C3 Nb2 Ti1 (space group C2/m), neutral vacancy on the Nb sublattice (V_{Nb}) (site 3 of 3), 36-atom supercell by HSE06 => DOS near E_F (about ±0.4 eV) 0.217 states/eV per atom
Tm, (001) thin film, roughly 8 Å in thickness, outermost Tm sites occupied by Y by PBEsol+U (remark: doubtful) => DOS near E_F (about ±0.2 eV) 2.686 states/eV per atom, electron spin polarization in an energy window around E_F -3.05 %